Relaxed structures from a DFT study of these cases:
- RuO4 adsorbed on a full inhibitor layer of octylphosphonic acid (bound by OctPO3H2 → PC8H18O3* + ½ H2; 5.0 per nm²) on bare TiN(100)
- the reaction [C8H17O3P]H* + RuO4 → [C8H17O3P]RuO3(OH)* at a full inhibitor layer of octylphosphonic acid (bound by OctPO3H2 → PC8H18O3* + ½ H2; 5.0 per nm²) on bare TiN(100)
- the reaction RuO4 → RuO3* + O* at a full inhibitor layer of octylphosphonic acid (bound by OctPO3H2 → PC8H18O3* + ½ H2; 5.0 per nm²) on bare TiN(100)
- RuO4 adsorbed on a full inhibitor layer of octylphosphonic acid (bound by OctPO3H2 → PC8H18O3* + ½ H2; 5.0 per nm²), less one molecule per cell, on bare TiN(100)

They can include metastable forms and reference structures, such as a clean host or a free molecule. Learned potentials proposed many of the starting structures, and made any amorphous part.

A slab (C64H144N80O28P8RuTi80), relaxed in r2SCAN+rVV10 with the first 80 atoms held:
405
Lattice="13.3585 0 0 0 13.3585 0 0 0 32.5" pbc="T T F"
N 0 0 6
N 6.679 0 6
Ti 4.676 0.668 6
Ti 11.355 0.668 6
N 2.672 1.336 6
N 9.351 1.336 6
Ti 0.668 2.004 6
Ti 7.347 2.004 6
N 5.343 2.672 6
N 12.023 2.672 6
Ti 3.34 3.34 6
Ti 10.019 3.34 6
N 1.336 4.008 6
N 8.015 4.008 6
Ti 6.011 4.676 6
Ti 12.691 4.676 6
N 4.008 5.343 6
N 10.687 5.343 6
Ti 2.004 6.011 6
Ti 8.683 6.011 6
N 0 6.679 6
N 6.679 6.679 6
Ti 4.676 7.347 6
Ti 11.355 7.347 6
N 2.672 8.015 6
N 9.351 8.015 6
Ti 0.668 8.683 6
Ti 7.347 8.683 6
N 5.343 9.351 6
N 12.023 9.351 6
Ti 3.34 10.019 6
Ti 10.019 10.019 6
N 1.336 10.687 6
N 8.015 10.687 6
Ti 6.011 11.355 6
Ti 12.691 11.355 6
N 4.008 12.023 6
N 10.687 12.023 6
Ti 2.004 12.691 6
Ti 8.683 12.691 6
Ti 0 0 8.112
Ti 6.679 0 8.112
N 4.676 0.668 8.112
N 11.355 0.668 8.112
Ti 2.672 1.336 8.112
Ti 9.351 1.336 8.112
N 0.668 2.004 8.112
N 7.347 2.004 8.112
Ti 5.343 2.672 8.112
Ti 12.023 2.672 8.112
N 3.34 3.34 8.112
N 10.019 3.34 8.112
Ti 1.336 4.008 8.112
Ti 8.015 4.008 8.112
N 6.011 4.676 8.112
N 12.691 4.676 8.112
Ti 4.008 5.343 8.112
Ti 10.687 5.343 8.112
N 2.004 6.011 8.112
N 8.683 6.011 8.112
Ti 0 6.679 8.112
Ti 6.679 6.679 8.112
N 4.676 7.347 8.112
N 11.355 7.347 8.112
Ti 2.672 8.015 8.112
Ti 9.351 8.015 8.112
N 0.668 8.683 8.112
N 7.347 8.683 8.112
Ti 5.343 9.351 8.112
Ti 12.023 9.351 8.112
N 3.34 10.019 8.112
N 10.019 10.019 8.112
Ti 1.336 10.687 8.112
Ti 8.015 10.687 8.112
N 6.011 11.355 8.112
N 12.691 11.355 8.112
Ti 4.008 12.023 8.112
Ti 10.687 12.023 8.112
N 2.004 12.691 8.112
N 8.683 12.691 8.112
N -0.001 0.001 10.233
Ti 4.696 0.663 10.221
Ti 11.333 0.678 10.215
N 2.672 1.335 10.23
Ti 0.652 2.031 10.214
Ti 7.356 2.002 10.223
Ti 10.024 3.346 10.229
Ti 3.349 3.354 10.215
Ti 6.013 4.686 10.228
Ti 12.692 4.673 10.222
Ti 1.997 6.009 10.232
Ti 8.678 6.022 10.229
Ti 4.685 7.341 10.229
Ti 11.348 7.355 10.231
Ti 0.673 8.681 10.223
Ti 7.347 8.675 10.226
Ti 3.343 10.015 10.221
Ti 10.011 10.006 10.221
N 1.335 10.683 10.246
Ti 6.007 11.345 10.223
Ti 12.678 11.34 10.218
Ti 2.019 12.667 10.211
Ti 8.675 12.695 10.229
N 9.348 1.34 10.262
N 5.348 2.674 10.255
N 12.018 2.673 10.26
N 1.338 4.011 10.254
N 8.016 4.01 10.264
N 4.005 5.346 10.261
N 10.687 5.347 10.266
N 6.681 6.68 10.253
N 13.355 6.68 10.267
N 2.675 8.011 10.263
N 9.348 8.013 10.258
N 5.343 9.347 10.269
N 12.023 9.349 10.257
N 8.014 10.687 10.263
N 4.013 12.021 10.251
N 10.68 12.022 10.254
N 6.681 13.355 10.261
Ti 0.005 0.002 12.21
Ti 2.668 1.331 12.209
N 11.369 0.649 12.286
N 4.661 0.686 12.306
N 0.673 1.985 12.339
N 7.353 1.988 12.287
N 3.348 3.311 12.283
N 10.013 3.363 12.299
N 5.993 4.683 12.296
N 12.704 4.657 12.28
N 1.991 6.019 12.317
N 8.697 5.991 12.275
N 4.678 7.328 12.276
N 11.352 7.373 12.302
N 0.68 8.67 12.284
N 7.334 8.712 12.273
N 3.332 10.033 12.285
N 10.03 10.009 12.276
Ti 1.35 10.708 12.348
N 6.018 11.335 12.288
N 12.688 11.389 12.288
N 1.997 12.706 12.33
N 8.671 12.709 12.305
Ti 6.675 -0.001 12.375
Ti 9.351 1.34 12.406
Ti 5.344 2.664 12.356
Ti 12.041 2.664 12.411
Ti 1.325 3.979 12.386
Ti 8.016 4.009 12.389
Ti 3.989 5.325 12.373
Ti 10.693 5.337 12.4
Ti 0.012 6.682 12.385
Ti 2.665 8.01 12.406
Ti 5.344 9.361 12.435
Ti 12.03 9.364 12.379
Ti 8.002 10.678 12.4
Ti 3.994 12.028 12.379
Ti 10.673 12.035 12.351
Ti 6.664 6.683 12.539
Ti 9.354 8.024 12.517
O 6.862 6.8 14.302
O 12.262 9.555 14.342
O 4.166 12.082 14.35
O 9.575 1.449 14.371
O 11.867 2.553 14.393
O 5.564 2.734 14.401
O 7.813 3.908 14.378
O 1.533 3.965 14.365
O 10.928 5.422 14.364
O 13.179 6.584 14.439
O 9.213 7.941 14.357
O 2.886 8.065 14.352
O 5.14 9.237 14.399
O 1.229 10.635 14.383
O 8.203 10.732 14.363
O 10.44 11.941 14.411
O 3.78 5.168 14.455
O 6.444 13.241 14.452
P 13.283 10.352 15.142
H 11.762 11.864 15.111
H 4.834 1.611 15.172
P 10.654 2.125 15.218
P 6.618 3.507 15.232
P 2.534 4.711 15.238
P 11.908 6.204 15.24
H 10.495 7.813 15.171
P 3.937 8.768 15.221
P 9.223 11.454 15.232
P 5.151 12.859 15.208
H 5.145 5.055 15.291
H 1.139 6.34 15.301
H 2.592 10.425 15.31
H 7.782 13.027 15.34
H 9.631 4.063 15.518
O 12.674 11.743 15.542
O 4.453 0.83 15.684
Ru 8.068 7.189 15.69
O 11.227 7.486 15.801
O 5.896 4.737 15.871
O 1.835 5.941 15.904
O 3.23 9.978 15.927
O 8.515 12.671 15.921
O 10.032 3.322 16.016
H 11.805 0.298 16.146
H 5.214 7.087 16.246
H 10.494 9.731 16.177
H 7.879 1.84 16.305
H 3.625 2.894 16.281
H 13.019 4.486 16.408
O 8.811 5.8 16.364
H 0.979 8.683 16.388
H 6.175 11.102 16.351
C 11.17 1.078 16.566
C 7.106 2.533 16.645
C 2.938 3.663 16.633
C 4.41 7.739 16.596
C 9.757 10.429 16.581
C 12.326 5.277 16.707
C 0.282 9.485 16.655
C 5.517 11.915 16.683
H 3.538 7.113 16.796
O 7.508 8.391 16.774
H 8.872 9.832 16.83
H 10.265 0.593 16.943
H 6.232 1.937 16.918
H 1.998 3.143 16.855
H 12.706 8.999 16.948
H 11.391 4.788 16.99
H 4.573 11.438 16.957
H 12.826 2.251 17.314
H 1.696 10.922 17.458
H 8.343 4.06 17.553
H 0.382 6.659 17.612
H 5.673 9.137 17.646
H 11.213 11.654 17.624
H 6.988 13.23 17.595
C 11.908 1.792 17.698
H 4.38 4.905 17.661
C 0.84 10.334 17.796
C 10.288 11.112 17.84
C 7.58 3.345 17.852
C 3.48 4.332 17.895
C 12.857 6.083 17.894
C 4.841 8.47 17.868
C 6.105 12.659 17.884
H 11.289 2.606 18.087
H 0.078 11.047 18.124
H 6.743 3.937 18.237
H 12.092 6.799 18.212
H 4.019 9.086 18.244
H 9.563 11.852 18.196
H 5.368 0.019 18.263
H 2.743 5.042 18.284
H 12.886 0.024 18.447
H 8.857 1.748 18.519
H 4.504 2.551 18.532
H 5.951 6.735 18.475
H 11.205 9.295 18.548
H 1.914 8.649 18.573
H 7.187 10.938 18.583
H 0.531 4.373 18.69
C 12.245 0.829 18.829
C 8.125 2.446 18.95
C 5.277 7.47 18.933
C 10.544 10.081 18.936
C 3.819 3.295 18.961
C 1.264 9.447 18.957
C 6.499 11.689 18.994
C 13.218 5.162 19.054
H 11.32 0.343 19.169
H 2.911 2.74 19.24
H 9.601 9.576 19.185
H 4.403 6.907 19.29
H 5.615 11.131 19.329
H 7.319 1.823 19.358
H 12.315 4.646 19.406
H 0.383 8.941 19.37
H 2.885 10.681 19.642
H 0.507 1.955 19.693
H 9.646 3.781 19.67
H 6.892 8.62 19.739
H 8.047 12.916 19.847
H 5.363 4.443 19.915
H 1.432 6.39 19.858
H 12.103 11.184 19.924
C 12.919 1.502 20.014
C 8.788 3.228 20.074
C 5.992 8.115 20.11
C 1.996 10.192 20.062
C 4.456 3.9 20.203
C 0.528 5.879 20.218
C 11.162 10.684 20.188
C 7.154 12.376 20.186
H 12.292 2.332 20.366
H 1.36 10.999 20.448
H 8.091 3.989 20.45
H 3.783 4.652 20.635
H 13.226 6.671 20.596
H 5.361 8.898 20.55
H 10.506 11.473 20.58
H 6.475 13.141 20.587
H 6.964 6.303 20.731
H 9.896 1.549 20.837
H 5.42 2.076 20.815
H 3.017 8.453 20.799
H 0.428 13.063 20.816
H 12.027 8.835 20.869
H 8.205 10.639 20.901
H 1.508 4.114 20.958
C 13.176 0.546 21.17
C 9.237 2.339 21.224
C 6.377 7.111 21.187
C 2.412 9.276 21.203
C 4.806 2.867 21.266
C 11.436 9.663 21.284
C 7.545 11.418 21.304
C 0.903 4.94 21.357
H 12.222 0.107 21.493
H 8.363 1.822 21.641
H 3.888 2.374 21.615
H 5.47 6.635 21.584
H 1.519 8.806 21.636
H 10.489 9.217 21.616
H 6.652 10.892 21.666
H 13.353 4.473 21.759
H 10.849 3.582 21.931
H 8.105 8.146 21.941
H 4.077 10.468 21.864
H 1.483 1.588 22.049
H 6.496 3.896 22.106
H 2.565 6.104 22.077
H 13.133 10.67 22.132
H 9.124 12.642 22.11
C 9.954 3.089 22.337
C 7.172 7.72 22.333
C 3.195 9.98 22.3
C 0.504 1.199 22.36
C 5.55 3.462 22.453
C 1.667 5.619 22.484
C 12.175 10.259 22.474
C 8.236 12.108 22.473
H 13.283 2.074 22.681
H 9.309 3.898 22.705
H 2.585 10.789 22.725
H 6.616 8.564 22.761
H 4.972 4.299 22.865
H 1.057 6.429 22.906
H 11.608 11.113 22.866
H 7.573 12.882 22.884
H 8.024 5.866 22.997
H 4.246 8.237 22.978
H 10.998 1.388 23.128
H 6.39 1.608 23.139
H 2.666 3.844 23.164
H 12.956 8.392 23.193
H 9.291 10.373 23.172
H 1.245 12.729 23.207
C 7.495 6.72 23.435
C 3.637 9.039 23.413
C 0.686 0.253 23.539
C 10.353 2.192 23.501
C 5.836 2.456 23.56
C 2.073 4.66 23.595
C 12.43 9.265 23.598
C 8.646 11.154 23.588
H 6.559 6.317 23.84
H 2.755 8.548 23.841
H 9.457 1.7 23.898
H 4.889 2.046 23.929
H 13.062 13.242 23.857
H 1.176 4.188 24.012
H 11.471 8.892 23.976
H 7.758 10.636 23.966
H 5.303 10.243 24.099
H 11.963 3.443 24.241
H 9.279 7.701 24.175
H 3.766 5.812 24.312
H 2.388 1.262 24.423
H 7.579 3.461 24.37
H 0.846 10.229 24.384
H 10.256 12.374 24.38
C 4.42 9.746 24.51
C 11.062 2.948 24.615
C 8.328 7.32 24.558
C 1.398 0.903 24.717
C 6.621 3.062 24.716
C 2.862 5.338 24.707
C 13.236 9.868 24.74
C 9.361 11.855 24.735
H 10.415 3.724 25.034
H 7.806 8.158 25.028
H 3.809 10.513 24.994
H 0.835 1.763 25.088
H 6.069 3.888 25.171
H 2.269 6.121 25.186
H 12.711 10.721 25.179
H 8.715 12.604 25.201
H 8.55 6.585 25.334
H 4.757 9.05 25.28
H 11.36 2.285 25.43
H 1.528 0.204 25.546
H 6.827 2.327 25.496
H 3.165 4.628 25.478
H 0.062 9.143 25.535
H 9.669 11.15 25.509

A slab (C64H144N80O28P8RuTi80), relaxed in r2SCAN+rVV10 with the first 80 atoms held:
405
Lattice="13.3585 0 0 0 13.3585 0 0 0 32.5" pbc="T T F"
N 0 0 6
N 6.679 0 6
Ti 4.676 0.668 6
Ti 11.355 0.668 6
N 2.672 1.336 6
N 9.351 1.336 6
Ti 0.668 2.004 6
Ti 7.347 2.004 6
N 5.343 2.672 6
N 12.023 2.672 6
Ti 3.34 3.34 6
Ti 10.019 3.34 6
N 1.336 4.008 6
N 8.015 4.008 6
Ti 6.011 4.676 6
Ti 12.691 4.676 6
N 4.008 5.343 6
N 10.687 5.343 6
Ti 2.004 6.011 6
Ti 8.683 6.011 6
N 0 6.679 6
N 6.679 6.679 6
Ti 4.676 7.347 6
Ti 11.355 7.347 6
N 2.672 8.015 6
N 9.351 8.015 6
Ti 0.668 8.683 6
Ti 7.347 8.683 6
N 5.343 9.351 6
N 12.023 9.351 6
Ti 3.34 10.019 6
Ti 10.019 10.019 6
N 1.336 10.687 6
N 8.015 10.687 6
Ti 6.011 11.355 6
Ti 12.691 11.355 6
N 4.008 12.023 6
N 10.687 12.023 6
Ti 2.004 12.691 6
Ti 8.683 12.691 6
Ti 0 0 8.112
Ti 6.679 0 8.112
N 4.676 0.668 8.112
N 11.355 0.668 8.112
Ti 2.672 1.336 8.112
Ti 9.351 1.336 8.112
N 0.668 2.004 8.112
N 7.347 2.004 8.112
Ti 5.343 2.672 8.112
Ti 12.023 2.672 8.112
N 3.34 3.34 8.112
N 10.019 3.34 8.112
Ti 1.336 4.008 8.112
Ti 8.015 4.008 8.112
N 6.011 4.676 8.112
N 12.691 4.676 8.112
Ti 4.008 5.343 8.112
Ti 10.687 5.343 8.112
N 2.004 6.011 8.112
N 8.683 6.011 8.112
Ti 0 6.679 8.112
Ti 6.679 6.679 8.112
N 4.676 7.347 8.112
N 11.355 7.347 8.112
Ti 2.672 8.015 8.112
Ti 9.351 8.015 8.112
N 0.668 8.683 8.112
N 7.347 8.683 8.112
Ti 5.343 9.351 8.112
Ti 12.023 9.351 8.112
N 3.34 10.019 8.112
N 10.019 10.019 8.112
Ti 1.336 10.687 8.112
Ti 8.015 10.687 8.112
N 6.011 11.355 8.112
N 12.691 11.355 8.112
Ti 4.008 12.023 8.112
Ti 10.687 12.023 8.112
N 2.004 12.691 8.112
N 8.683 12.691 8.112
N -0.001 0.001 10.232
Ti 4.697 0.664 10.222
Ti 11.333 0.677 10.215
N 2.672 1.336 10.231
Ti 0.652 2.031 10.214
Ti 7.356 2.002 10.223
Ti 10.025 3.345 10.227
Ti 3.35 3.357 10.215
Ti 6.012 4.688 10.228
Ti 12.692 4.673 10.221
Ti 1.999 6.008 10.228
Ti 8.679 6.022 10.228
Ti 4.683 7.339 10.228
Ti 11.348 7.356 10.229
Ti 0.674 8.682 10.221
Ti 7.346 8.675 10.227
Ti 3.345 10.016 10.222
Ti 10.011 10.006 10.221
N 1.336 10.683 10.245
Ti 6.007 11.344 10.225
Ti 12.678 11.341 10.217
Ti 2.02 12.666 10.212
Ti 8.674 12.693 10.23
N 9.348 1.339 10.262
N 5.349 2.675 10.256
N 12.018 2.672 10.26
N 1.338 4.01 10.255
N 8.016 4.01 10.263
N 4.006 5.347 10.265
N 10.688 5.347 10.266
N 6.681 6.68 10.258
N 13.355 6.68 10.266
N 2.675 8.012 10.263
N 9.347 8.013 10.257
N 5.343 9.346 10.272
N 12.024 9.349 10.256
N 8.013 10.685 10.264
N 4.013 12.021 10.252
N 10.68 12.021 10.253
N 6.681 13.354 10.26
Ti 0.005 0.002 12.209
Ti 2.668 1.33 12.208
N 11.369 0.649 12.286
N 4.662 0.689 12.308
N 0.673 1.985 12.338
N 7.353 1.986 12.283
N 3.348 3.311 12.278
N 10.015 3.362 12.297
N 5.995 4.688 12.298
N 12.704 4.656 12.278
N 1.986 6.022 12.302
N 8.696 5.993 12.276
N 4.68 7.326 12.279
N 11.355 7.373 12.299
N 0.68 8.671 12.283
N 7.332 8.7 12.286
N 3.333 10.034 12.286
N 10.031 10.009 12.275
Ti 1.35 10.71 12.346
N 6.018 11.333 12.289
N 12.688 11.39 12.287
N 1.998 12.707 12.331
N 8.671 12.708 12.307
Ti 6.675 0.001 12.374
Ti 9.352 1.336 12.407
Ti 5.344 2.668 12.36
Ti 12.039 2.663 12.411
Ti 1.322 3.977 12.394
Ti 8.024 4.006 12.385
Ti 3.994 5.331 12.412
Ti 10.693 5.337 12.398
Ti 0.011 6.684 12.384
Ti 2.662 8.013 12.404
Ti 5.344 9.356 12.442
Ti 12.031 9.365 12.378
Ti 8.002 10.678 12.399
Ti 3.995 12.027 12.379
Ti 10.672 12.033 12.35
Ti 6.668 6.683 12.517
Ti 9.355 8.024 12.511
O 9.21 7.94 14.344
O 12.261 9.561 14.341
O 4.17 12.085 14.348
O 9.575 1.447 14.371
O 11.864 2.555 14.392
O 5.566 2.755 14.406
O 7.842 3.875 14.362
O 1.527 3.963 14.362
O 3.748 5.196 14.385
O 10.934 5.423 14.36
O 13.184 6.587 14.428
O 6.825 6.734 14.35
O 2.871 8.075 14.351
O 5.136 9.223 14.409
O 1.225 10.645 14.379
O 8.204 10.729 14.365
O 10.439 11.94 14.411
O 6.448 13.244 14.45
P 13.281 10.36 15.14
H 11.759 11.87 15.109
H 4.844 1.621 15.164
P 10.651 2.127 15.219
P 6.631 3.526 15.223
P 2.555 4.719 15.209
H 6.146 5.603 15.175
P 11.916 6.207 15.232
H 10.511 7.819 15.159
P 3.92 8.775 15.225
P 9.223 11.455 15.232
P 5.153 12.866 15.205
H 1.163 6.346 15.302
H 2.587 10.445 15.295
H 7.782 13.027 15.337
H 9.648 4.074 15.515
O 12.672 11.75 15.539
O 4.455 0.839 15.67
Ru 8.082 7.218 15.706
O 6.016 4.827 15.816
O 11.24 7.494 15.788
O 1.847 5.933 15.904
O 3.223 10 15.915
O 8.514 12.671 15.92
O 10.029 3.325 16.016
H 11.802 0.302 16.15
H 3.683 2.916 16.229
H 10.489 9.729 16.184
H 7.812 1.832 16.323
H 5.12 7.059 16.297
H 13.035 4.495 16.397
O 8.869 5.843 16.366
H 0.981 8.696 16.39
H 6.173 11.112 16.356
C 11.168 1.083 16.569
C 2.991 3.673 16.593
C 4.353 7.761 16.624
C 9.756 10.433 16.585
C 7.061 2.554 16.657
C 12.338 5.282 16.699
C 0.281 9.496 16.655
C 5.515 11.928 16.683
H 2.061 3.141 16.828
H 3.455 7.174 16.831
O 7.49 8.396 16.797
H 8.869 9.843 16.841
H 10.263 0.599 16.947
H 6.172 1.983 16.936
H 12.706 9.007 16.946
H 11.406 4.791 16.985
H 4.571 11.453 16.958
H 12.824 2.26 17.312
H 8.334 4.071 17.53
H 1.693 10.932 17.462
H 4.455 4.895 17.602
H 0.388 6.679 17.594
H 5.654 9.147 17.648
H 11.216 11.661 17.622
H 6.986 13.245 17.592
C 11.907 1.8 17.698
C 7.566 3.369 17.849
C 3.543 4.347 17.847
C 0.832 10.347 17.796
C 10.29 11.122 17.84
C 12.872 6.093 17.882
C 4.809 8.5 17.882
C 6.103 12.675 17.882
H 11.287 2.614 18.086
H 0.07 11.064 18.117
H 6.744 3.978 18.239
H 2.821 5.079 18.224
H 12.102 6.799 18.209
H 9.566 11.866 18.192
H 5.366 0.037 18.258
H 4.002 9.139 18.253
H 12.893 0.039 18.452
H 8.837 1.767 18.515
H 4.522 2.554 18.524
H 5.902 6.763 18.509
H 1.903 8.668 18.591
H 11.207 9.311 18.564
H 7.182 10.955 18.589
H 0.576 4.395 18.664
C 12.247 0.841 18.831
C 8.112 2.471 18.947
C 3.846 3.317 18.931
C 10.543 10.098 18.944
C 13.253 5.172 19.036
C 5.23 7.505 18.958
C 1.246 9.464 18.964
C 6.494 11.708 18.996
H 11.324 0.352 19.172
H 2.923 2.784 19.201
H 9.6 9.593 19.191
H 4.35 6.95 19.311
H 5.609 11.153 19.331
H 7.304 1.855 19.361
H 12.36 4.643 19.392
H 0.361 8.956 19.367
H 0.502 1.978 19.696
H 9.65 3.792 19.663
H 2.853 10.706 19.668
H 1.465 6.402 19.84
H 6.845 8.653 19.768
H 5.39 4.454 19.901
H 12.095 11.209 19.932
H 8.046 12.931 19.85
C 12.915 1.522 20.017
C 8.785 3.25 20.068
C 5.941 8.151 20.136
C 1.959 10.215 20.077
C 4.472 3.922 20.179
C 0.56 5.894 20.199
C 11.153 10.711 20.195
C 7.148 12.397 20.188
H 12.283 2.35 20.362
H 8.097 4.02 20.442
H 1.316 11.021 20.452
H 3.802 4.685 20.596
H 13.257 6.687 20.572
H 5.31 8.938 20.571
H 10.493 11.504 20.574
H 6.472 13.167 20.584
H 9.875 1.562 20.835
H 5.401 2.088 20.812
H 6.908 6.339 20.766
H 2.971 8.479 20.834
H 0.435 13.093 20.832
H 12.018 8.873 20.906
H 8.19 10.659 20.914
H 1.535 4.131 20.951
C 13.172 0.572 21.177
C 9.222 2.357 21.22
C 6.318 7.149 21.217
C 2.362 9.304 21.227
C 4.795 2.892 21.252
C 0.928 4.958 21.343
C 11.417 9.702 21.303
C 7.529 11.44 21.311
H 12.22 0.126 21.496
H 8.341 1.847 21.631
H 3.867 2.415 21.595
H 5.407 6.673 21.607
H 10.469 9.254 21.628
H 0.017 4.495 21.742
H 1.464 8.837 21.652
H 6.631 10.917 21.666
H 10.84 3.583 21.941
H 4.022 10.498 21.9
H 8.037 8.191 21.982
H 1.463 1.632 22.065
H 6.491 3.905 22.099
H 2.591 6.117 22.072
H 9.107 12.657 22.132
H 13.099 10.723 22.166
C 9.939 3.097 22.339
C 3.134 10.013 22.329
C 0.485 1.237 22.37
C 5.538 3.482 22.442
C 7.104 7.758 22.368
C 1.686 5.641 22.473
C 12.136 10.314 22.498
C 8.211 12.129 22.486
H 13.254 2.109 22.681
H 9.299 3.91 22.707
H 2.52 10.825 22.742
H 4.968 4.328 22.847
H 6.541 8.597 22.796
H 1.077 6.458 22.883
H 11.56 11.173 22.869
H 7.548 12.907 22.888
H 7.969 5.909 23.033
H 4.173 8.271 23.027
H 10.964 1.383 23.129
H 6.351 1.621 23.139
H 2.664 3.864 23.174
H 9.252 10.391 23.201
H 1.228 12.776 23.234
H 12.905 8.457 23.255
C 10.322 2.191 23.501
C 7.427 6.757 23.469
C 3.564 9.078 23.451
C 0.664 0.3 23.556
C 5.807 2.478 23.554
C 2.075 4.687 23.594
C 12.373 9.336 23.64
C 8.601 11.173 23.606
H 9.419 1.703 23.887
H 4.853 2.081 23.921
H 6.492 6.343 23.864
H 2.677 8.593 23.876
H 13.039 13.286 23.871
H 1.17 4.225 24.006
H 11.408 8.969 24.008
H 7.705 10.656 23.968
H 5.23 10.279 24.143
H 9.194 7.754 24.23
H 11.935 3.424 24.263
H 3.77 5.83 24.319
H 2.358 1.319 24.444
H 7.558 3.464 24.366
H 0.78 10.304 24.442
H 10.199 12.388 24.43
C 4.341 9.789 24.549
C 11.027 2.934 24.626
C 8.244 7.362 24.602
C 1.367 0.96 24.734
C 6.595 3.078 24.71
C 2.859 5.366 24.708
C 13.162 9.955 24.786
C 9.296 11.871 24.767
H 10.382 3.711 25.045
H 3.73 10.562 25.023
H 0.799 1.821 25.095
H 7.709 8.192 25.071
H 6.051 3.912 25.162
H 2.268 6.156 25.179
H 12.633 10.817 25.201
H 8.643 12.622 25.221
H 4.668 9.097 25.328
H 11.313 2.262 25.439
H 8.467 6.626 25.378
H 6.791 2.343 25.493
H 3.15 4.658 25.487
H 9.586 11.164 25.547
H 1.493 0.267 25.569
H 13.327 9.242 25.596
